- Zr2WGe2 in P4/mbm: PBEsol electronic DOS in a window of about ±0.4 eV centered on the Fermi energy 0.356 states/eV per atom
- B4NbW in #166, 2/2 superlattice: rSCAN electronic DOS in a window of about ±0.4 eV centered on the Fermi energy 0.249 states/eV per atom
- Hf2MnNi2 in #71: PBEsol electronic DOS in a window of about ±0.4 eV centered on the Fermi energy 1.060 states/eV per atom, spin polarisation in the vicinity of the Fermi level -6.66 %, maximum spin magnetic moment on a single atom 2.404 μB
- MgIrRuCoC in Pmmm, 1 + 1 superlattice: PBEsol electronic DOS in a window of about ±0.4 eV centered on the Fermi energy 0.817 states/eV per atom, G_H 140.9 GPa, isotropic Young's modulus in the Voigt–Reuss–Hill (VRH) scheme 354.3 GPa, highest phonon frequency at q = 0 for the cell used in the calculation 612.0 cm-1, ν_H 0.258, polycrystalline longitudinal sound velocity 6.371 km s⁻¹
- TiPdAu in Cmme, 2 + 2 superlattice: optPBE-vdW electronic DOS in a window of about ±0.4 eV centered on the Fermi energy 0.579 states/eV per atom
- Al2Au2HfNi2Zr in #156, 3/3 superlattice: r2SCAN electronic DOS in a window of about ±0.4 eV centered on the Fermi energy 0.432 states/eV per atom
- C2CrHfN2Ti2 in #8, 2/2 superlattice: WC electronic DOS in a window of about ±0.4 eV centered on the Fermi energy 0.321 states/eV per atom, spin polarisation in the vicinity of the Fermi level 0.31 %, maximum spin magnetic moment on a single atom 1.888 μB
- Al2CuRu in #123, 2/2 superlattice: PBEsol electronic DOS in a window of about ±0.4 eV centered on the Fermi energy 0.403 states/eV per atom
- Ge2IrNi in #14, 2/2 superlattice: r2SCAN electronic DOS in a window of about ±0.4 eV centered on the Fermi energy 0.305 states/eV per atom
- ordered TaMo1.5W1.5 in #47, 1/1 superlattice: AM05 electronic DOS in a window of about ±0.4 eV centered on the Fermi energy 0.439 states/eV per atom
- Ta6AgAu in P4/mmm, 1 + 1 superlattice: r2SCAN electronic DOS in a window of about ±0.4 eV centered on the Fermi energy 0.844 states/eV per atom
- GaGeSiY in #123, 1/1 superlattice: r²SCAN+rVV10 electronic DOS in a window of about ±0.4 eV centered on the Fermi energy 0.372 states/eV per atom
- FeRhTi2 in #225: r2SCAN electronic DOS in a window of about ±0.4 eV centered on the Fermi energy 0.659 states/eV per atom, spin polarisation in the vicinity of the Fermi level 32.25 %, maximum spin magnetic moment on a single atom 1.643 μB
- Hf3Nb3Sn2 in #155, 1/1 superlattice: BLYP electronic DOS in a window of about ±0.4 eV centered on the Fermi energy 1.287 states/eV per atom
- CMgY3 in #221: BLYP electronic DOS in a window of about ±0.4 eV centered on the Fermi energy 1.002 states/eV per atom
- AuPdPtZn in #123, 1/1 superlattice: v2-sregTM electronic DOS in a window of about ±0.4 eV centered on the Fermi energy 0.642 states/eV per atom
- Fe2GaTi in #123: LDA electronic DOS in a window of about ±0.4 eV centered on the Fermi energy 1.085 states/eV per atom, maximum spin magnetic moment on a single atom 0.371 μB
- HfN4Sc2Zr in #123, 1/1 superlattice: r²SCAN-L electronic DOS in a window of about ±0.4 eV centered on the Fermi energy 0.224 states/eV per atom
- AuCd2Co2RhTa2 in #115, 1/1 superlattice: r2SCAN electronic DOS in a window of about ±0.4 eV centered on the Fermi energy 0.552 states/eV per atom, spin polarisation in the vicinity of the Fermi level 15.20 %, maximum spin magnetic moment on a single atom 1.654 μB
- AlCo4GaNb2 in #123, 1/1 superlattice: SCAN electronic DOS in a window of about ±0.4 eV centered on the Fermi energy 0.296 states/eV per atom, spin polarisation in the vicinity of the Fermi level 49.46 %, maximum spin magnetic moment on a single atom 1.191 μB
- L10 IrTi: HSE06 electronic DOS in a window of about ±0.4 eV centered on the Fermi energy 0.577 states/eV per atom
- L10 IrTa: r2SCAN electronic DOS in a window of about ±0.4 eV centered on the Fermi energy 0.709 states/eV per atom
- FeRuSi4 in #51, 2/2 superlattice: SCAN electronic DOS in a window of about ±0.4 eV centered on the Fermi energy 0.319 states/eV per atom
- ordered Pd3Se0.5S0.5 in #12, 2/2 superlattice: HSE06 electronic DOS in a window of about ±0.4 eV centered on the Fermi energy 0.287 states/eV per atom
- Hf2Zr2S7Te in Cm: SCAN+rVV10 electronic DOS in a window of about ±0.4 eV centered on the Fermi energy 0.148 states/eV per atom
- Tl6Zr in #225: HSE06 electronic DOS in a window of about ±0.4 eV centered on the Fermi energy 0.472 states/eV per atom
- Al4N2PAs in Amm2: PBEsol+D3 electronic DOS in a window of about ±0.4 eV centered on the Fermi energy 0.137 states/eV per atom
- TiVB2 in C2/m, 2 + 2 superlattice: r2SCAN electronic DOS in a window of about ±0.4 eV centered on the Fermi energy 0.442 states/eV per atom
- NbPt3 in I4/mmm: HSE06 electronic DOS in a window of about ±0.4 eV centered on the Fermi energy 0.358 states/eV per atom
- YPtSiGe in C2/m, 2 + 2 superlattice: PBEsol electronic DOS in a window of about ±0.4 eV centered on the Fermi energy 0.324 states/eV per atom
- RuWO4 in Cmmm, 1 + 1 superlattice: r2SCAN electronic DOS in a window of about ±0.4 eV centered on the Fermi energy 0.435 states/eV per atom, G_H 105.0 GPa, isotropic Young's modulus in the Voigt–Reuss–Hill (VRH) scheme 278.6 GPa, ν_H 0.326, polycrystalline longitudinal sound velocity 6.791 km s⁻¹, speed of sound (shear waves, polycrystal) 3.449 km s⁻¹
- InNY in #156, 2/2 superlattice: LDA electronic DOS in a window of about ±0.4 eV centered on the Fermi energy 0.416 states/eV per atom